DFT results

| Crystal | Space group | Method | Result | experimental value |
|---|---|---|---|---|
| B-V2O5 | - | r2SCAN+U | density 4.23 g/cc; energy relative to competing phases 46 meV atom⁻¹ | V2O5 (orthorhombic, Pmmn): density = 3.36 g/cm³ |
| TiCrCuO4 | P4122 | r2SCAN+U | density 5.10 g/cc; energy relative to competing phases 85 meV atom⁻¹ | - |
| MnMoSb2 | Cm | r2SCAN+rVV10 | density 7.46 g/cc; energy relative to competing phases 61 meV atom⁻¹; E_coh per atom 3.83 eV atom⁻¹; total density of states (TDOS) at E_F 0.42 per eV per atom | - |
| CrTi4C3 | Pbcm | r2SCAN meta-GGA | density 4.77 g/cc; E_coh per atom 6.35 eV atom⁻¹; total density of states (TDOS) at E_F 0.391 per eV per atom | - |
| Fe8Th3LaGe8 | P4/mmm | r2SCAN meta-GGA | density 8.64 g/cc; energy relative to competing phases 8 meV atom⁻¹; E_coh per atom 4.94 eV atom⁻¹; total density of states (TDOS) at E_F 0.32 per eV per atom | - |
| VTi2Li2N5 | Ama2 | r2SCAN meta-GGA | density 3.98 g/cc; energy relative to competing phases 45 meV atom⁻¹; E_coh per atom 5.44 eV atom⁻¹ | - |
| Zr2P4O11F6 | P21/m | r2SCAN+rVV10 | density 2.70 g/cc; energy relative to competing phases 29 meV atom⁻¹; E_coh per atom 5.71 eV atom⁻¹ | - |
| ZnBa2Sb2 | Ibam | r2SCAN+rVV10 | density 5.45 g/cc; energy relative to competing phases -58 meV atom⁻¹; E_coh per atom 3.41 eV atom⁻¹ | - |